First-principles data

DFT-PBEsol gives gallium aluminum arsenide (Ga<sub>3</sub>AlAs<sub>4</sub>) [Pmm2] (under uniaxial strain of +1% in the [100] direction) a strain energy of 0.737 meV per atom and an axial stress under uniaxial loading (tensile positive) of 1.088 GPa.

PET-OMat-S (machine-learned potential) gives TaVWN3 [Amm2] (-2.4% uniaxial strain along [001]) a strain energy of 10.44 meV per atom and an axial stress under uniaxial loading (tensile positive) of -13.98 GPa.

DFT-PBEsol predicts that a 2D sheet of GaSbSe<sub>2</sub>Te (in-plane strain: +3%, biaxial) has a strain energy of 12.66 meV per atom and an average in-plane stress (tensile positive) of 2.480 N/m.

MACE-MPA-0 (machine-learned potential) gives Ag3Cd [P63/mmc] (+1.5% uniaxial strain along [0001], other dimensions held) a strain energy of 1.484 meV per atom and an axial stress under uniaxial loading (tensile positive) of 1.662 GPa.

PET-MAD-S 1.6 (machine-learned potential) gives magnesium cadmium zinc sulfide (Mg<sub>2</sub>CdZnS<sub>4</sub>) [I-42m] (biaxial ε<sub>∥</sub> = +1.2%, (001) plane) a strain energy of 1.148 meV per atom and a half-trace of the in-plane stress tensor (compression negative) of 0.673 GPa.

MACE-MPA-0 (machine-learned potential) gives tungsten molybdenum aluminum nitride (WMo<sub>2</sub>AlN<sub>4</sub>) [Cm] (biaxial ε<sub>∥</sub> = +0.75%, (001) plane) a strain energy of 0.887 meV per atom and a half-trace of the in-plane stress tensor (compression negative) of 1.639 GPa.

DFT-PBEsol gives lithium silver sulfide (LiAgS<sub>2</sub>) [Pnnm] (under uniaxial strain of +1.5% in the [001] direction, other dimensions fixed) a strain energy of 1.022 meV per atom and an axial stress under uniaxial loading (tensile positive) of 1.433 GPa.

PET-OMAD-S (machine-learned potential) gives Ti<sub>4</sub>GeSi<sub>7</sub> [C2] (under uniaxial strain of +3% in the [001] direction) a strain energy of 12.23 meV per atom and an axial stress under uniaxial loading (tensile positive) of 8.913 GPa.

PET-MAD-S 1.6 (machine-learned potential) gives cadmium zinc sulfide (CdZn<sub>4</sub>S<sub>5</sub>) [R3m] (under uniaxial strain of +1.5% in the [0001] direction) a strain energy of 1.693 meV per atom and an axial stress under uniaxial loading (tensile positive) of 1.726 GPa.

MACE-MPA-0 (machine-learned potential) predicts that ScZnAlO4 [R3m] (-2% biaxial strain in the (0001) plane) has a strain energy of 8.636 meV per atom and a half-trace of the in-plane stress tensor (compression negative) of -6.398 GPa.

GFN1-xTB (tight binding) gives cubic diamond (C) (biaxial ε<sub>∥</sub> = +2%, (001) plane) a strain energy of 16.08 meV per atom and a half-trace of the in-plane stress tensor (compression negative) of 22.50 GPa.

MACE-MPA-0 (machine-learned potential) predicts that vanadium niobium oxide (VNbO<sub>4</sub>) [I-4m2] (biaxial ε<sub>∥</sub> = -0.5%, (100) plane) has a strain energy of 0.420 meV per atom and a half-trace of the in-plane stress tensor (compression negative) of -1.037 GPa.

DFT (LDA) predicts that Mo<sub>2</sub>SSe<sub>3</sub> [P3m1] (biaxial ε<sub>∥</sub> = +0.75%, (0001) plane) has a strain energy of 1.543 meV per atom and a half-trace of the in-plane stress tensor (compression negative) of 1.855 GPa.

PET-OMat-S (machine-learned potential) predicts that the Mn-Ga compound Mn<sub>3</sub>Ga [Pm-3n] (under uniaxial strain of +1% in the [111] direction) has a strain energy of 0.826 meV per atom and an axial stress under uniaxial loading (tensile positive) of 2.283 GPa.

TPSS predicts that Ca<sub>3</sub>CTe [Pm-3m] (under uniaxial strain of -0.75% in the [001] direction) has a strain energy of 0.440 meV per atom and an axial stress under uniaxial loading (tensile positive) of -0.680 GPa.

DFT-PBE gives scandium gallium bismuth oxide (ScGaBi<sub>2</sub>O<sub>6</sub>) [R3] (under uniaxial strain of +1.6% in the [11-20] direction, other dimensions fixed) a strain energy of 1.782 meV per atom and an axial stress under uniaxial loading (tensile positive) of 3.046 GPa.

DFT-PBEsol predicts that barium calcium titanium oxide (BaCaTi<sub>2</sub>O<sub>6</sub>) [P4/mmm] (under uniaxial strain of +2.25% in the [100] direction) has a strain energy of 4.551 meV per atom and an axial stress under uniaxial loading (tensile positive) of 5.445 GPa.

SevenNet-l3i5+D3(BJ) (machine-learned potential) predicts that GeCrTe<sub>3</sub> [R-3] (biaxial ε<sub>∥</sub> = -2%, (0001) plane) has a strain energy of 5.757 meV per atom and a half-trace of the in-plane stress tensor (compression negative) of -1.776 GPa.

Vashishta (force field) gives wurtzite InP [P6<sub>3</sub>mc] (under uniaxial strain of +4.5% in the [0001] direction, other dimensions fixed) a strain energy of 20.94 meV per atom and an axial stress under uniaxial loading (tensile positive) of 5.526 GPa.

PBE+D3(BJ) predicts that Ga<sub>2</sub>TeSe [P-6m2] (under uniaxial strain of +2% in the [11-20] direction, other dimensions fixed) has a strain energy of 2.382 meV per atom and an axial stress under uniaxial loading (tensile positive) of 1.467 GPa.

PET-OMat-S (machine-learned potential) gives MnFe2PdB2 [Cmm2] (+3% biaxial strain in the (100) plane, other dimensions held) a strain energy of 23.37 meV per atom and a half-trace of the in-plane stress tensor (compression negative) of 12.15 GPa.

rigid-ion Morse (force field) gives manganese cobalt tin oxide (MnCoSn<sub>2</sub>O<sub>6</sub>) [R3] (biaxial ε<sub>∥</sub> = +1.5%, (0001) plane) (remark: not the ground state) a strain energy of 4.719 meV per atom and a half-trace of the in-plane stress tensor (compression negative) of 4.331 GPa.

PET-OMAD-S (machine-learned potential) predicts that Nb<sub>5</sub>V<sub>2</sub>C<sub>3</sub>N<sub>4</sub> [Imm2] (biaxial ε<sub>∥</sub> = -2.4%, (001) plane) has a strain energy of 19.78 meV per atom and a half-trace of the in-plane stress tensor (compression negative) of -13.13 GPa.

PET-OMAD-S (machine-learned potential) gives the Ti-Al compound TiAl<sub>2</sub> [Cmmm] (ε<sub>biax</sub> = -3.6% in the (001) plane, all other strains zero) a strain energy of 32.91 meV per atom and a half-trace of the in-plane stress tensor (compression negative) of -10.39 GPa.

PBE+D3(BJ) gives titanium platinum selenide (Ti<sub>2</sub>Pt<sub>3</sub>Se<sub>10</sub>) [P-3m1] (biaxial ε<sub>∥</sub> = +1.2%, (0001) plane) a strain energy of 2.874 meV per atom and a half-trace of the in-plane stress tensor (compression negative) of 1.872 GPa.

rigid-ion Morse (force field) gives SnGeO<sub>4</sub> [Pmn2<sub>1</sub>] (biaxial ε<sub>∥</sub> = -0.8%, (001) plane) a strain energy of 1.696 meV per atom and a half-trace of the in-plane stress tensor (compression negative) of -3.235 GPa.

CHGNet 0.3.0 (machine-learned potential) gives La<sub>4</sub>B<sub>2</sub>N<sub>5</sub> [C2/m] (under uniaxial strain of +1.6% in the [100] direction, other dimensions fixed) a strain energy of 1.407 meV per atom and an axial stress under uniaxial loading (tensile positive) of 1.844 GPa.

DFT-PBEsol gives zabuyelite (Li<sub>2</sub>CO<sub>3</sub>) [C2/c] (biaxial ε<sub>∥</sub> = +1.6%, (001) plane) a strain energy of 1.619 meV per atom and a half-trace of the in-plane stress tensor (compression negative) of 1.828 GPa.

PET-OMat-S (machine-learned potential) gives IrNi3Ge2Si2 [Pm] (+1% biaxial strain in the (001) plane) a strain energy of 1.839 meV per atom and a half-trace of the in-plane stress tensor (compression negative) of 2.141 GPa.

PET-MAD-S 1.6 (machine-learned potential) predicts that Ge<sub>5</sub>C [P-62m] (ε<sub>biax</sub> = +2% in the (0001) plane, all other strains zero) has a strain energy of 9.673 meV per atom and a half-trace of the in-plane stress tensor (compression negative) of 3.963 GPa.

vdW-DF-C09 predicts that AlN [F-43m] (-1% biaxial strain in the (111) plane) has a strain energy of 3.218 meV per atom and a half-trace of the in-plane stress tensor (compression negative) of -4.974 GPa.

PBE0 predicts that copper gallium indium selenide (Cu<sub>2</sub>GaInSe<sub>4</sub>) [I-4] (biaxial ε<sub>∥</sub> = +1.2%, (001) plane) (remark: doubtful: it includes the strain energy of another functional's geometry) has a strain energy of -1.122 meV per atom.